Computed values

Formula  Symmetry  Functional  Unit-cell edge length a [Å]  c [Å]  measured
ScAg2  I4/mmm  r2SCAN+rVV10  3.515  8.875  a = 3.519, c = 8.992 Å (MoSi2 type)
1T-ZrS$_2$  -  HSE  3.677  6.598  a = 3.68, c = 5.85 Å (CdI2 type)